When the reaction Hf-O + H2O → Hf-OH + H-O of one molecule with one Hf-O bond in amorphous HfO2 (at one 2.48 Å bond picked as typical, with the attacked Hf bonded to 7 O, and the leaving O to 3 Hf at angles of 96° and 138° to the bond) is calculated with PBE0-D3(BJ) on r2SCAN+rVV10 geometries (remark: not checked against measurements; a learned potential made the glass; other bonds change too; the search is unsure in glasses with a metal; includes a lasting rearrangement of the glass), the pre-reactive complex energy relative to the separated reactants (free molecule and empty glass) is 2.73 eV. We ran B3LYP-D4/C-PCM on the intermediate in the aqueous cleavage of the Si-O bond of Si(OH)2-O in the ring Si(OH)2O(Si(OH)2O) (a cluster model of strained SiO2) by HF (3 further explicit waters, etchant at 1 mol/L, associative path; at this point: adduct) and found that its Si–O(leaving group) distance is 1.863 Å, its new Si–F bond length is 1.689 Å and its angle between the newly formed bond and the leaving-group bond is 173 degrees. When Cu cluster with 6 atoms on H-covered Si(110), at one H per top Si atom (lowest heaped or upright form) is calculated with r2SCAN+rVV10, the r_min(Cu-Cu) within the cluster is 2.31 Å, the d_min(H_surf) is 1.57 Å, the Hirshfeld-partitioned net spin moment on the supported cluster is 0.0 μ_B and the binding energy of the cluster to the surface, relative to the free cluster in the same frozen geometry (positive if bound) is 3.49 eV. When the reaction Ti(C6H6)* → Ti* + C6H6* on Al-terminated γ-TiAl(110) is calculated with harmonic transition-state theory on RPBE//rev-vdW-DF2 (remark: may include the slab's own magnetism), the log10(kf/s⁻¹) at 200 °C is -8.0, the log10(kf/s⁻¹) at 300 °C is -4.2 and the log10(kf/s⁻¹) at 400 °C is -1.4. We ran rev-vdW-DF2 on MoS2 (2H, freestanding monolayer, 2% biaxial compression) with Cl in place of one S atom (remark: such values missed their lab check) and found that its E(+/0) - E_VBM is 1.14 eV, its E_CBM - E(+/0) is 0.67 eV, its Fermi-level position of the +1/0 charge-state transition, with the vacuum level as zero is -4.93 eV, its E(0/-) - E_VBM is 2.00 eV, its E_CBM - E(0/-) is -0.19 eV and its Fermi-level position of the 0/-1 charge-state transition, with the vacuum level as zero is -4.07 eV. When the dissociation of adsorbed CH3O into adsorbed HCHO and H on the Al/Rh-terminated RhAl(110) surface is calculated with RPBE//rev-vdW-DF2 (remark: not checked against measurements), the reaction energy for separately adsorbed reactants and products is 0.48 eV. We ran HSE06 ΔSCF on r2SCAN geometries on an O atom (neighbours Ga at 1.88 Å (which has 4 O), Zn at 1.92 Å (4 O), Zn at 1.95 Å (4 O)) in amorphous mixed oxide of indium, gallium and zinc in the atomic proportions 1:2:1 (defect-free, quenched sample 4) (remark: not checked against measurements; a learned potential made the glass) and found that its O 1s chemical shift in binding energy, referenced to the average of all O sites in the defect-free film is -0.29 eV. When B on Si's site next to C on Si's site in alpha-quartz SiO2 (space group P3221) (charge 0, C1 symmetry, local vibrational mode: the 3rd highest of 6) is calculated with RPBE at r2SCAN's lattice (remark: its lab check passed, but had no case like this), the harmonic vibrational frequency is 1304 cm⁻¹.